DFT results

PBE0-D3(BJ)//ωB97X-D3(BJ) gives the gas-phase dissociative ionization e⁻ + AsHI → AsH + I⁺ + 2 e⁻ (remark: not checked against measurements) a thermodynamic threshold (T = 0 K) of 12.52 eV.
B2GP-PLYP-D3(BJ)//ωB97X-D3(BJ) predicts that the electron-impact fragmentation of CH₂FCl gas into the cation CH₂F⁺ and the atomic anion Cl⁻ (remark: not checked against measurements) has a thermodynamic threshold (T = 0 K) of 8.99 eV.
B2GP-PLYP-D3(BJ)//ωB97X-D3(BJ) gives the electron-impact fragmentation of Mo(O)HCl gas into the cation Mo(O)H⁺ and the atomic anion Cl⁻ (remark: not checked against measurements) a thermodynamic threshold (T = 0 K) of 9.00 eV.
rev-vdW-DF2 gives the reaction COH* → CO* + H* on Si-terminated C54-TiSi2(111) (remark: this method missed its lab check) an activation energy from the adsorbed reactant of 0.56 eV.
r²SCAN gives polar orthorhombic (Pca21) Hf0.5Zr0.5O2 with Ba on 6.25% of the cation sites and compensating vacancies on 3.12% of the O sites ((001) film at -2% biaxial strain, one quasi-random Hf15Zr15Ba2O62 cell, single domain, axis 1 the long one and 3 along the polarization as counted from fluorite) (remark: not checked against measurements; functionals disagree widely) a piezoelectric constant e33 of -0.81 C/m2.
transition-state theory with Eckart tunneling on ωB97M-V//ωB97X-D3(BJ) gives the exchange reaction MoO₂Cl₂(g) + SiH₂I₂(g) → MoO₂ClI(g) + SiH₂ClI(g) (remark: not checked against measurements) a log10 of the per-collision reaction probability at 100 °C in the high-pressure limit of -19.2, a log10 of the per-collision reaction probability at 200 °C in the high-pressure limit of -16.4, a log10 of the per-collision reaction probability at 300 °C in the high-pressure limit of -14.5 and a log10 of the per-collision reaction probability at 400 °C in the high-pressure limit of -13.2.
RPBE//rev-vdW-DF2 gives the formation of F* and P* from PF* on the Ru/Si-terminated (110) slab of RuSi in its CsCl-type phase an activation energy from the adsorbed reactant of 0.35 eV.
rev-vdW-DF2//r2SCAN+rVV10 gives a neutral Sn atom on Ge's site in clean Ge(001)-2×1 (1.28 nm² cell) (remark: r2SCAN+rVV10 missed its lab check) a surface-layer segregation energy, referenced to the ninth layer, negative if favourable of -0.49 eV, an energy change on moving the atom from the ninth to the second layer of -0.22 eV, a segregation energy from the ninth to the third atomic layer (between the dimer rows), negative if favourable of -0.20 eV, an energy of the atom in the fourth layer between the dimer rows relative to the ninth layer of -0.11 eV, an E_seg(9→4), site below a dimer row, negative = favourable of 0.02 eV and a segregation energy from layer 9 to layer 6, negative if favorable of -0.03 eV.
ωB97M-V/C-PCM//B3LYP-D4 predicts that the Si-Ge oxidation reaction of SiH₂(GeH₃)-GeH₃ (a molecular model of SiGe) with aqueous peroxyacetic acid (one-step oxidation pathway at c_etchant = 1 M, model with 3 additional explicit H₂O) (remark: this method missed its lab check) has a G(reactant complex) − G(separated reactants) at 25 °C of 35.5 kJ/mol, a Gibbs energy of the transition state relative to the separated reactants (Si-O forms, Ge-O forms, Si-Ge breaks, O-O breaks and H transfer, 25 °C) of 136.0 kJ/mol and a ΔG of the product complex vs. separated reactants (25 °C) of -390.1 kJ/mol.
RPBE gives substitutional P (PAl) in aluminum (Al) (Fm-3m) (remark: not checked against measurements) a formation energy above that of the most favorable P site of 0.00 eV.
HSE06 on r2SCAN geometries gives Ir interstitial in carbon-doped oxide (SiCOH) with CH3:Si = 2:3 (EF = Eg/2 above the VBM) (remark: not checked against measurements; the glass is a bond-switching model) an energetically favored charge state of 0.00 e.
HSE06 gives O-site N neighboring a missing O atom (NO–VO) in α-quartz silicon dioxide (lowest-energy configuration for each charge state) (remark: not checked against measurements) a lowest eigenvalue of the elastic dipole tensor in charge state -1, with the Fermi level at the VBM (positive for lattice expansion) of -6.1 eV, an intermediate principal component of the defect elastic dipole in charge state -1, Fermi energy at the valence-band maximum, positive for a defect that expands the host of -0.1 eV and a largest principal value of the elastic dipole tensor in charge state -1 with the Fermi level at the VBM (positive for lattice expansion) of 4.1 eV.